DFT results

| Compound | Symmetry | System | Functional | Electric quadrupole interaction parameter eQV_zz for osmium [mm/s] | EFG V$_{zz}$ (Os) [×10²¹ V/m²] | Quadrupole asymmetry parameter for osmium |
|---|---|---|---|---|---|---|
| BaMg2OsH8 | P42/mmc | 189Os Mössbauer spectrum | r2SCAN | -9.18 | -12.9 | 0.00 |